First-principles data

Within PBEsol+DMFT, a neutral Ga vacancy defect in YMn2Ga2C in #123 (supercell of 24 atoms) is found to have a maximum PM-phase persistent d-shell moment of 1.902 μ_B and a largest instantaneous d-electron local moment of 2.642 μ_B.